DFT results

When CoCuAl in Imma (at 8 GPa) is calculated with DFT-PBEsol, the magnetic moment is 0.3 μ_B/atom. When scandium lead niobium oxide (ScPb₂NbO₆) in #25 is calculated with TPSS (remark: doubtful), the electron band mass is 0.95 mₑ. We ran DFT-PBE on TaNbAl6 in C2/m and found that its electronic density of states near the Fermi level (within about 0.2 eV) is 0.139 states/eV per atom. When lanthanum manganese ruthenium silicide (LaMnRuSi₂) in #119 (ε_[100] = +1.5%, uniaxial) is calculated with DFT-PBEsol, the average volume per atom is 17 Å^3/atom. When a two-dimensional crystal of Pt₂STe is calculated with WC, the electronic density of states near the Fermi level (within about 0.2 eV) is 0.557 states/eV per atom. We ran DFT (LDA) on SnGe₅Si₂ in #160 (-0.75% biaxial strain parallel to (0001)) and found that its average volume per atom is 22 Å^3/atom. We ran WC on manganese rhodium arsenide (MnRhAs) in #189 and found that its magnetic moment is 1.1 μ_B/atom. When GaAl₅P₃As₃ in #8 is calculated with DFT-PBE, the ρ is 3.259 g/cm3, the average nearest-neighbor distance is 2.410 Å, the lattice parameter a is 20.63 Å, the cell length b is 3.976 Å, the unit cell dimension c is 6.879 Å and the ∠(a, c) of the conventional cell is 109.4 deg. When ruthenium cobalt nickel silicide (RuCoNi₂Si₈) in #99 (-4.5% equibiaxial strain in (100), other strain components zero) is calculated with DFT-PBEsol, the average nearest-neighbor distance is 2.243 Å, the shortest center-to-vertex distance in the Co coordination polyhedron is 2.194 Å and the largest Co–ligand distance in the first coordination shell is 2.276 Å. We ran DFT-PBEsol on zinc-blende BeSe in #216 and found that its average volume per atom is 17 Å^3/atom. We ran DFT-PBEsol on LiAsWO₆ in #74 and found that its formation energy from the elements is -1.8 eV per atom. When HfPtS₂Se₂ in #12 is calculated with MACE-MPA-0 (machine-learned potential) (remark: doubtful: it includes the strain energy of another functional's geometry), the formation energy from the elements is -0.8 eV per atom. We ran DFT-PBEsol on ScGaB2N4 in P-42m (+1.6% uniaxial strain along [110]) and found that its mean transverse normal strain is -0.341 %. When MgZnGa4O8 in F-43m is calculated with MACE-MPA-0 (machine-learned potential), the polycrystalline P-wave velocity is 6.897 km s⁻¹, the polycrystalline transverse sound velocity is 3.638 km s⁻¹ and the Debye temperature from elastic wave velocities is 548.1 K. When Nb2CSi in R-3m is calculated with DFT-PBEsol, the ρ is 6.749 g/cm3, the average nearest-neighbor distance is 2.312 Å, the lattice parameter a is 3.141 Å, the unit cell dimension c is 19.52 Å and the ⟨d⟩ from the Nb site to its 3 NNs is 2.165 Å. We ran DFT-r2SCAN on a two-dimensional crystal of Ga and found that its electronic density of states near the Fermi level (within about 0.4 eV) is 0.376 states/eV per atom and its highest Γ-point phonon frequency of the simulation cell is 204.3 cm^-1.